Simulation summary

- C14H15NO3 [P21]: r²SCAN+rVV10 E_f -0.18 eV atom⁻¹
- Pu2Cl2F3 [C2/m]: DFT-r2SCAN E_f -3.38 eV atom⁻¹
- Cu(C3H4O3N)2·2H2O [P-1]: r²SCAN+rVV10 E_f -0.60 eV atom⁻¹
- Rh2CrMg [P4/mmm]: DFT-r2SCAN E_f -0.30 eV atom⁻¹
- Ta4S9Br8 [I4mm]: r²SCAN+rVV10 E_f -0.92 eV atom⁻¹
- AgBaP [P-6m2]: r²SCAN+rVV10 E_f -0.87 eV atom⁻¹
- FeNiPd [I4mm]: DFT-r2SCAN E_f -0.07 eV atom⁻¹
- HfFeCoSi2 [I-4m2]: DFT-r2SCAN E_f -0.58 eV atom⁻¹
- ZrFe3 [P63/mmc]: DFT-r2SCAN E_f -0.13 eV atom⁻¹
- Sr2PdAuGa4 [Amm2]: DFT-r2SCAN E_f -0.62 eV atom⁻¹
- C6H13Cl2NO2PtS [P-1]: r²SCAN+rVV10 E_f -0.27 eV atom⁻¹
- Pt6Zn3Ga [P21/m]: DFT-r2SCAN E_f -0.53 eV atom⁻¹
- AlAgGe2O6 [C2/c]: DFT-r2SCAN E_f -1.89 eV atom⁻¹
- Ga3AuAg4Ba2 [P-4m2]: DFT-r2SCAN E_f -0.32 eV atom⁻¹
- Co2MgAgF8 [Amm2]: r²SCAN+U E_f -2.44 eV atom⁻¹
- Sn4FeMn [I4/mcm]: DFT-r2SCAN E_f 0.08 eV atom⁻¹
- Rh2PtZnO6 [Cmmm]: DFT-r2SCAN E_f -0.96 eV atom⁻¹
- C7H14ClNO6 [P-1]: r²SCAN+rVV10 E_f -0.54 eV atom⁻¹
- NaMg(CO3)2 [R-3]: DFT-r2SCAN E_f -1.81 eV atom⁻¹
- Pd5AlSi [P4/mmm]: DFT-r2SCAN E_f -0.68 eV atom⁻¹
- Ga4Fe3V9 [Pm]: DFT-r2SCAN E_f -0.20 eV atom⁻¹
- CuPd3Ba3 [C2/m]: DFT-r2SCAN E_f -0.46 eV atom⁻¹
- BaGaSn [P63/mmc]: DFT-r2SCAN E_f -0.67 eV atom⁻¹
- C14H17N3O2 [C2]: r²SCAN+rVV10 E_f -0.11 eV atom⁻¹
- WGd2O6 [P2/c]: DFT-r2SCAN E_f -3.25 eV atom⁻¹; vs measured: WGd2O6 (C2/c): formation enthalpy -3.252 eV/atom
- PbNiScLi [F-43m]: DFT-r2SCAN E_f -0.45 eV atom⁻¹
- Ga2ZnIr4Ni [P4/mmm]: DFT-r2SCAN E_f -0.31 eV atom⁻¹
- MgLaCa [I4mm]: DFT-r2SCAN E_f -0.03 eV atom⁻¹
- InCuIBr3 [P1]: r²SCAN+rVV10 E_f -0.67 eV atom⁻¹
- AuRu2La3 [P4/mmm]: DFT-r2SCAN E_f -0.39 eV atom⁻¹
- AlGaPdNi [P4mm]: DFT-r2SCAN E_f -0.62 eV atom⁻¹
- Pu3BiK4O12 [I4/mmm]: DFT-r2SCAN E_f -2.43 eV atom⁻¹